Calculated properties

Rb₃Sr₂PtO₆ [#12] by DFT (r2SCAN) => electron DOS mass mde 15 m0, effective DOS Nc (T = 300 K) 1.4e+21 per cm³, CB1–CB2 separation within the CBM spin channel 2.19 eV, hole effective mass 5.0 m0, mh* (DOS) 9.2 m0, effective density of states for holes at T = 300 K 7e+20 per cm³
CrB-type YCo by DFT (r2SCAN) => average QTAIM charge of Y 1.49 e, average QTAIM charge of Co -1.49 e
La₃CuGe₃ [#44] by DFT (r2SCAN) => La 5d PDOS per atom integrated over occupied states 2.1, mean energy of the filled lanthanum 5d states measured from the Fermi level -1.89 eV, La 4f PDOS per atom integrated over occupied states 0.1, mean energy of the filled lanthanum 4f states measured from the Fermi level -1.52 eV, Cu 3d PDOS per atom integrated over occupied states 9.7, mean energy of the filled copper 3d states measured from the Fermi level -3.31 eV
LaZnSi [I-4m2] by DFT (r2SCAN) => Vzz at the Zn nucleus 4.58 ×10²¹ V/m², asymmetry parameter of the electric field gradient at Zn 0.40, absolute value of the nuclear quadrupole coupling constant of zinc 13.5 MHz, position of the highest-frequency peak in the zinc NQR spectrum 3.93 MHz, Vzz at the Si nucleus -2.39 ×10²¹ V/m², asymmetry parameter of the electric field gradient at Si 0.58
TiO(SeO₄) [#15] by DFT (r2SCAN) => average QTAIM charge of Ti 2.39 e, average QTAIM charge of Se 3.06 e, average QTAIM charge of O -1.09 e
C10H10OS [P-1] by r2SCAN+rVV10 => Vzz at the O nucleus 17.0 ×10²¹ V/m², asymmetry parameter of the electric field gradient at O 0.70, absolute value of the nuclear quadrupole coupling constant of oxygen 10.5 MHz, position of the highest-frequency peak in the oxygen NQR spectrum 2.92 MHz, Vzz at the S nucleus -28.4 ×10²¹ V/m², asymmetry parameter of the electric field gradient at S 0.56
ZrNi₂ [#63] by DFT (r2SCAN) => shear modulus 50.9 GPa, modulus of elasticity 139 GPa, Poisson ratio (ν) 0.37, ρ 8.16 g/cc, bulk modulus (K) 175 GPa, universal anisotropic index 2.3
C9H10 [P21/c] by r2SCAN+rVV10 shifted to the HSE06 gap => photon energy hν at the 1 per micron onset of direct absorption 4.09 eV, calculated onset energy in excess of the band gap Eg 0.05 eV, photon energy hν at the 10 per micron onset of direct absorption 4.19 eV, direct optical absorption coefficient α at λ = 589 nm 0.00 per μm, η_max of an ideal 0.5 μm thick solar cell (direct transitions only) 0.0 %